Computed values

When gaseous dmp (name: 3-dimethylaminopropyl radical) is calculated with binary-encounter-Bethe (BEB) theory on Hartree-Fock orbitals with an ωB97M-V threshold (remark: not checked against measurements), the total electron-impact ionization cross section at 8 eV is 0.00278 Å², the total electron-impact ionization cross section at 10 eV is 0.262 Å², the total electron-impact ionization cross section at 12 eV is 0.717 Å², the total electron-impact ionization cross section at 15 eV is 1.78 Å², the total electron-impact ionization cross section at 20 eV is 4.95 Å² and the total electron-impact ionization cross section at 30 eV is 10.0 Å². We ran DFT (PBEsol) on the Ta adatom on Si/Ta-terminated CuAl2-type Ta2Si(101) (ideal cut, lowest-energy termination) (remark: the same calculation in r2SCAN missed its lab check on pure metals' adatoms; its lowest form is Ta on Si's site plus Si adatom; a lower path may exist; this ideal face wouldn't be stable in equilibrium) and found that its migration barrier (across [-1-11]) is 2.69 eV, its activation energy of diffusion, formation plus migration (across [-1-11], stoichiometric crystal at 300 °C) is 2.95 eV and its migration barrier counted from the lowest metastable state on its path (across [-1-11]) is 2.50 eV. We ran DFT (r2SCAN) on La,Ti-codoped polar orthorhombic (Pca2_1) Hf0.5Zr0.5O2 with La on 12.5% and Ti on 6.25% of the cation sites and compensating vacancies on 3.12% of the O sites (σ = 0, Hf13Zr13La4Ti2O62 SQS (one configuration), lowest path found for P reversal of 32 f.u., no constraint on the path) (remark: not checked against measurements) and found that its switching barrier is 38.9 meV per formula unit. We ran RPBE//r²SCAN+rVV10 on the reaction Hf* + 4 Cl* + PEt3(g) → Hf vacancy + HfCl4(PEt3)(g) at a top Hf atom (originally bonded to 4 O and 3 Cl) on chlorinated monoclinic HfO2(-111), with 9.2 Cl per nm² (1.31 nm² cell) (remark: not checked against measurements; includes the strain of a crowded layer; may include a rearrangement of the surface) and found that its overall reaction energy per atom removed is -2.90 eV. We ran rev-vdW-DF2 on CH3CHC on the Si-terminated (111) surface of NiSi2 (remark: this method missed its lab check) and found that its formation energy (against CH4(g) and H2(g)) is 3.29 eV. We ran transition-state theory on r²SCAN+rVV10 on diethylzinc adsorbed on clean TiN(100) (at a gas pressure of 10 Pa, in a 1.16 nm² simulation cell) (remark: not checked against measurements) and found that its log10 of the equilibrium fractional coverage by the intact molecule, ignoring reactions (250 °C) is -1.6. We ran r²SCAN + defect scattering theory on a substitutional Si impurity at the Al site in niobium trialuminide (Al3Nb) (I4/mmm, no. 139) (4d Wyckoff site of Al, TiAl3 structure type, Pearson symbol tI8) (remark: not checked against measurements; only the initial slope, as a whole at.% may add far less; may not be converged with the cell's size) and found that its residual resistivity in the dilute limit (averaged over directions) is 13.5 μΩ cm per at.%, its residual resistivity in the dilute limit (along a) is 12.9 μΩ cm per at.% and its residual resistivity in the dilute limit (along c) is 14.5 μΩ cm per at.%. We ran r²SCAN-D4//ωB97X-D3(BJ) on the reactant adduct in the vapor-phase protolysis step RhCl(PF3)2 + CH3OH → Rh(CH3O)(PF3)2 + HCl (singlet spin state) (remark: not checked against measurements) and found that its enthalpy at 298 K relative to the separated reactants is -114.3 kJ/mol. When randomly distributed substitutional Al on W sites in Al5 W1 (P6322, no. 182) (defect-to-lattice-site ratio 6.2:100, corresponding to 38% of the tungsten positions) is calculated with DFT (PBEsol), the typical distance from W to the nearest W is 4.86 Å, the typical distance from W to the nearest Al is 2.74 Å and the typical distance from Al to the nearest Al is 2.74 Å. We ran DFT (PBEsol) on the band of the symmetric N-H stretch of NH2 bonded to two Mo (one mode per cell) at the reacting site after the step NH3 → NH2* + H* (NH3 dissociates at a bond to H) on bare Mo(110) (1.1 nm² cell) (remark: the product may have lower forms) and found that its mean length of the stretching bonds is 1.027 Å. When gaseous Au(PH3) (name: (phosphine)gold) is calculated with binary-encounter-Bethe (BEB) theory on Hartree-Fock orbitals with an ωB97M-V threshold (remark: not checked against measurements; Hartree-Fock's electronic state may differ from DFT's), the total electron-impact ionization cross section at 50 eV is 10.6 Å², the total electron-impact ionization cross section at 70 eV is 10.8 Å², the total electron-impact ionization cross section at 100 eV is 10.4 Å², the total electron-impact ionization cross section at 200 eV is 8.19 Å², the total electron-impact ionization cross section at 500 eV is 4.82 Å² and the total electron-impact ionization cross section at 1000 eV is 2.93 Å². When a Hf atom (in Cl3Hf; bonded to 3 Cl, and to 3 O of the surface) of the adsorbed product of the step O-H* + HfCl4 → O-HfCl3* + HCl on GaN(0001) surface with 3/4 of the topmost Ga atoms terminated by OH and the remaining 1/4 by H2O (coverage 0.95 × 10¹⁴ cm⁻²) is calculated with HSE06 ΔSCF on r²SCAN+rVV10 geometries (remark: its lab check passed, but had no case like this; the slab has an unscreened polarization field; the surface is metastable, as it has a lower form; the slab's own field lowers the top's lines by roughly 0.2 eV against the substrate's; its calibration, in a metal, may not carry over; the product may have lower forms; less sure for a transition metal in a compound), the core-level Hf 4f7/2 binding energy (from the vacuum level of the adsorbate-free surface, calibrated to one measured line) is 22.07 eV. We ran hybrid DFT (HSE06) on Nb on Si's site in diamond cubic Si (Fd-3m) (in its lowest form at each charge) and found that its lowest principal value of the elastic dipole (positive if it expands the crystal) (charge 0) is 5.2 eV, its middle principal value of the elastic dipole (positive if it expands the crystal) (charge 0) is 5.2 eV and its highest principal value of the elastic dipole (positive if it expands the crystal) (charge 0) is 8.3 eV. When La/Ta-codoped HfO2 in the antipolar Pbca phase, 6.25 cation% La and 6.25 cation% Ta (fully relaxed, single Hf28La2Ta2O64 SQS) is calculated with r²SCAN+rVV10 (remark: not checked against measurements), the energy relative to the polar Pca21 phase is -19.0 meV per formula unit. When a free-standing rutile (P42/mnm) TiO2(101) slab with 6 cation layers (2×1 in-plane cell, uptake of 1 H2O per face per 50 Å²) is calculated with LDA on r²SCAN+rVV10 geometries (remark: the same calculation in r2SCAN+rVV10 missed its lab check), the surface energy (mean of both faces, relative to the crystal and free H2O at 0 K) is 0.8 J/m2 and the energy change from the bare film (per H2O taken up, negative if favorable) is -1.784 eV. We ran RPBE//rev-vdW-DF2 on the formation of Al(N(CH3)2)2Cl* and ScCl2* from Al(N(CH3)2)2* and ScCl3* on the Al/Sc termination of Al3Sc(111) (remark: this method puts whole depositions too far uphill) and found that its reaction energy (each species adsorbed separately) is 0.85 eV.